{"formula": "reaction Ru(chd)(CO)2* → Ru(CO)2* + chd* on Ru(0001)", "case": "chd: 1,3-cyclohexadiene", "xc": "rev-vdW-DF2", "remark": "this method missed its lab check; DFT didn't follow the whole path; the saddle is mainly another motion than the bond's breaking", "energy barrier for the surface reaction from the adsorbed initial state [eV]": 1.35}
{"formula": "reaction RhCp(CO)2* → RhCp(CO)* + CO* on Rh(111) precovered with 1.3 (Cp) per nm²", "case": "A = 1.57 nm²", "xc": "rev-vdW-DF2", "remark": "this method missed its lab check on clean surfaces' barriers; it may split as it lands", "energy barrier for the surface reaction from the adsorbed initial state [eV]": 0.12}
{"formula": "CH₂CC* dissociation to CHCC* + H* on the CoAl(110) surface exposing both Al and Co", "xc": "optB88-vdW//rev-vdW-DF2", "remark": "the same calculation in rev-vdW-DF2 missed its lab check", "energy barrier for the surface reaction from the adsorbed initial state [eV]": 0.95}
{"formula": "Cu(CH₃CH(CH₂)NC(CH₃)NCH(CH₃)CH₃)* → Cu* + CH₃CH(CH₂)NC(CH₃)NCH(CH₃)CH₃* over the Al-terminated θ-CuAl₂ (001) surface", "xc": "rev-vdW-DF2", "remark": "this method missed its lab check; the saddle has no imaginary mode on a rigid slab; the surface itself rearranges", "energy barrier for the surface reaction from the adsorbed initial state [eV]": 0.63}
{"formula": "bond scission of adsorbed WF₂ that gives WF* and F* on tungsten (110)", "xc": "RPBE//rev-vdW-DF2", "energy barrier for the surface reaction from the adsorbed initial state [eV]": 0.51}
{"formula": "Co(CH₂CHCH₂)(CO)* dissociation to Co(CO)* + CH₂CHCH₂* on CoSi₂(111)-Si", "xc": "optB88-vdW//rev-vdW-DF2", "remark": "the same calculation in rev-vdW-DF2 missed its lab check", "energy barrier for the surface reaction from the adsorbed initial state [eV]": 0.49}
{"formula": "the reaction NH3* → NH2* + H* on Mo(110) precovered with 1.1 C6H6 per nm²", "case": "1.75 nm² cell", "xc": "RPBE//rev-vdW-DF2", "energy barrier for the surface reaction from the adsorbed initial state [eV]": 0.95, "reverse activation barrier from the separately adsorbed products [eV]": 1.63}
{"formula": "the reaction CCCC* → 2 C2* on Al-terminated Al3Ta(110)", "xc": "RPBE//rev-vdW-DF2", "energy barrier for the surface reaction from the adsorbed initial state [eV]": 0.73}
{"formula": "Cl atom transfer from adsorbed AlClF₂ to the Al-terminated Al₃Ti(110) surface, leaving AlF₂*", "xc": "rev-vdW-DF2", "remark": "this method missed its lab check", "energy barrier for the surface reaction from the adsorbed initial state [eV]": 0.43, "apparent activation energy relative to the gas-phase reactant [eV]": -1.76}
{"formula": "CHOH(ads) → CH(ads) + OH(ads) on RhSi(011) with Si termination, MnP structure type, axes b < a < c", "xc": "r2SCAN+rVV10//rev-vdW-DF2", "remark": "the same calculation in rev-vdW-DF2 missed its lab check", "energy barrier for the surface reaction from the adsorbed initial state [eV]": 0.49}
{"formula": "reaction CH2* → CH* + H* on Si-terminated ZrSi2(021) (axes c < a < b)", "xc": "RPBE//rev-vdW-DF2", "energy barrier for the surface reaction from the adsorbed initial state [eV]": 0.88}
{"formula": "the reaction C2H5* → C2H4* + H* on Cu(111)", "xc": "rev-vdW-DF2", "remark": "this method missed its lab check", "energy barrier for the surface reaction from the adsorbed initial state [eV]": 0.73}
{"formula": "MoSi₂(101̄1) surface reaction SiFI* → SiI* + F* (hexagonal crystal structure, Si-terminated slab)", "xc": "RPBE//rev-vdW-DF2", "remark": "the surface itself rearranges", "energy barrier for the surface reaction from the adsorbed initial state [eV]": 0.41}
{"formula": "SiH₃OC(CH₃)(CHC(CH₃)(O))* → SiH₃* + acac* on Ir(111)", "case": "acac: acetylacetonate", "xc": "optB88-vdW//rev-vdW-DF2", "remark": "the same calculation in rev-vdW-DF2 missed its lab check; a lower, chelated state may have been missed; the path may rise further; the barrier may be far too high, as the path may not begin at the reactant's lowest pose; it probably has a faster way to split; only an estimate, as no saddle converged; further bonds break past the saddle", "energy barrier for the surface reaction from the adsorbed initial state [eV]": 0.56}
{"formula": "cleavage of chlorine from surface-bound SiCl₃I, with SiCl₂I and Cl both staying adsorbed, on tetragonal WSi₂(112) terminated by silicon", "xc": "r2SCAN+rVV10//rev-vdW-DF2", "remark": "the same calculation in rev-vdW-DF2 missed its lab check", "energy barrier for the surface reaction from the adsorbed initial state [eV]": 0.78, "apparent activation energy relative to the gas-phase reactant [eV]": 0.24}
{"formula": "the reaction SiClN(C(CH3)(NCH(CH3)2))(CH(CH3)2)* → iPr-amd* + SiCl* on Ni/Si-terminated NiSi(111)", "case": "iPr-amd: N,N'-diisopropylacetamidinate", "xc": "RPBE//rev-vdW-DF2", "remark": "the surface itself rearranges", "energy barrier for the surface reaction from the adsorbed initial state [eV]": 0.73}